Computed values

Compound & Symmetry & System & Method & Net magnetic moment [μB per atom] \\
\hline
hexagonal CoCu & P-6m2 & -0.8% biaxial strain in the (11-20) plane & LDA & 0.72 \\
CoNi2Cu2 & R3m & +1% biaxial strain in the (0001) plane, other dimensions held & PBE & 0.52 \\